With rev-vdW-DF2, we obtain for a film, in (10$\bar{1}$0) orientation, of ZrNiAuAl (~11 Å thick) a D(E) averaged from about 0.2 eV below to about 0.2 eV above E$_{F}$ of 0.660 states/eV per atom.

Calculations on the (11-20) surface of Y5N (R-3m) (3.5 Å film) with WC yield a D(E) averaged from about 0.2 eV below to about 0.2 eV above E$_{F}$ of 1.782 states/eV per atom.

Calculations on the (10$\bar{1}$1) surface of MgPd$_{3}$Au$_{3}$ (No. 176) (7.6 Å thick film) with r²SCAN+D3(BJ)-ATM yield a D(E) averaged from about 0.2 eV below to about 0.2 eV above E$_{F}$ of 0.313 states/eV per atom.

With optB88-vdW, we obtain for the (11$\bar{2}$0) surface of Hf$_{6}$ZrTi$_{2}$ (No. 191) (9.7 Å thick film) a D(E) averaged from about 0.2 eV below to about 0.2 eV above E$_{F}$ of 1.422 states/eV per atom.

Calculations on the (10$\bar{1}$0) surface of TiNb$_{2}$Mo$_{4}$Al (No. 166) (6.5 Å thick film) with r²SCAN+SOC yield a D(E) averaged from about 0.2 eV below to about 0.2 eV above E$_{F}$ of 1.096 states/eV per atom.

Calculations on the (100) surface of HfTi2C (Cmmm) (4.6 Å film) with LDA yield a D(E) averaged from about 0.2 eV below to about 0.2 eV above E$_{F}$ of 1.372 states/eV per atom.

With r2SCAN, we obtain for epsilon-tantalum nitride (No. 189) a D(E) averaged from about 0.2 eV below to about 0.2 eV above E$_{F}$ of 0.086 states/eV per atom.

Calculations on the (11$\bar{2}$0) surface of Sr$_{2}$NiGe (No. 160) (10.5 Å thick film) with LDA yield a D(E) averaged from about 0.2 eV below to about 0.2 eV above E$_{F}$ of 0.918 states/eV per atom.